Calculated properties

Within r2SCAN+rVV10, orthorhombic Ti7Cl16 (Pnnm) (remark: the magnetic order is undecided) is found to have a net magnetization of 0.00 Bohr magnetons per atom.
Within r2SCAN, AgLaO2 (R-3m) is found to have a net magnetization of 0.00 Bohr magnetons per atom.
Within r2SCAN+D4, trigonal Li7Bi2S3Br7 (P3m1) is found to have a net magnetization of 0.00 Bohr magnetons per atom.
Within r2SCAN+rVV10, BaMnGe3O9 (P-6c2) is found to have a net magnetization of 0.00 Bohr magnetons per atom.
tetragonal LiAlSi2O6 (I-42d) was studied in r2SCAN+D4, where its net magnetization equals 0.00 Bohr magnetons per atom.
Within r2SCAN, GaPO4 (Cmm2) is found to have a net magnetization of 0.00 Bohr magnetons per atom.
rhombohedral K2Na2BeP2 (R-3m) was studied in r2SCAN, where its net magnetization equals 0.00 Bohr magnetons per atom.
Within r2SCAN, inverse perovskite Ba3GeO (Pnma) is found to have a net magnetization of 0.00 Bohr magnetons per atom.